Simulation summary

[DFT (r2SCAN)] YNbRu2 [Fm-3m, cubic]: mean Bader charge (Y) = 1.54 e, mean Bader charge (Nb) = 1.04 e, mean Bader charge (Ru) = -1.29 e
[DFT (r2SCAN)] TaCo [Pnma, orthorhombic]: resistivity times mean free path along worst axis = 49.2 ×10⁻¹⁶ Ω m²
[r2SCAN+rVV10 shifted to the HSE06 gap] Tl3LaPr2Te6 [C2/m, monoclinic]: refractive index at 589 nm (perpendicular to the ab plane) = 3.42, refractive index at 589 nm (along a) = 3.43, refractive index at 589 nm (along b) = 3.43
[DFT (r2SCAN)] Sr3Rh4Al12 [P63/mmc]: shear modulus = 71.4 GPa, Young's modulus = 175 GPa, Poisson ratio = 0.23, density = 4.95 g/cm³, hydrostatic bulk modulus = 106 GPa, universal anisotropy index = 0.04
[r2SCAN+rVV10] C16H22CuN4O10 [P-1]: magnetisation = 0.026 T
[r2SCAN + spin-orbit coupling] Li7NbO6 [R3, rhombohedral]: valence spin splitting = 0.00 meV, conduction spin splitting = 0.00 meV
[r2SCAN+U+rVV10] Tl4FeCl6 [Cc, monoclinic]: magnetic moment = 0.00 μB per atom
[r2SCAN + spin-orbit coupling] Ni12Zn3Al [P4/mmm, tetragonal]: magnetic anisotropy constant = -0.073 MJ/m³, magnetic anisotropy energy = -0.0067 meV per magnetic atom, spin magnetisation = 0.35 T
[DFT (r2SCAN)] Ti2MoAl2 [C2/m, monoclinic]: volume = 15.9 Å³ per atom
[DFT (r2SCAN)] Li2SrSiS4 [I-42m, tetragonal]: electron density of states mass = 0.45 m_e, effective density of conduction states at 300 K = 7.7e+18 per cm³, distance to the next conduction band = 1.41 eV, hole mass = 0.90 m_e, hole density of states mass = 0.87 m_e, effective density of valence states at 300 K = 2e+19 per cm³
[r2SCAN+rVV10] Sr3AcSb2N [Immm, orthorhombic]: electron effective mass = 0.26 electron masses
[DFT (r2SCAN)] AgGaSiO4 [I-4]: bulk over shear modulus = 3.06, longitudinal sound speed = 5.22 km/s, transverse sound speed = 2.49 km/s, mean sound speed = 2.80 km/s, Debye temperature = 346 K, minimum lattice thermal conductivity = 0.98 W/(m K)